[hybrid DFT (HSE06)] C15 TaV2 in No. 227: Ta spin magnetic moment m_s = 0.01 μB, V spin magnetic moment m_s = 0.14 μB
[optB88-vdW] C14 Laves phase TaFe2: Ta spin magnetic moment m_s = 0.09 μB, Fe spin magnetic moment m_s = 1.14 μB
[PBE+D3] TaMn2 Laves phase: Ta spin magnetic moment m_s = 0.02 μB, Mn spin magnetic moment m_s = 0.86 μB
[optB86b-vdW] TaCl3 in No. 12: Ta spin magnetic moment m_s = 0.00 μB